DFT results

| compound | space group | case | functional | result |
|---|---|---|---|---|
| trigonal MgZn2Te3 | P3m1, no. 156 | (11-20) surface, film thickness 8.7 Å | PBE+D3(BJ) | calculated band gap 2.07 eV |
| orthorhombic FeCoP | Pnma, no. 62 | (001) surface, film thickness 12.9 Å | GGA-PBEsol | net magnetic moment 0.68 μB per atom |
| trigonal Zn2SeS | P3m1, no. 156 | - | PET-MAD-S 1.6 (machine-learned potential) | volume 21.2 Å³ per atom |
| orthorhombic RbAgB2F8 | Amm2, no. 38 | - | PET-MAD-S 1.6+D3(BJ) (machine-learned potential) | formation energy -2.86 eV per atom |